First-principles data

monoclinic In6AlSb7 [Cm], lead-for-indium substitution (Pb_In) (site 4 of 6), substitution level 1/18 | LDA (remark: doubtful) | M_tot per cell: 0.242 μB | maximum local spin moment: 0.045 μB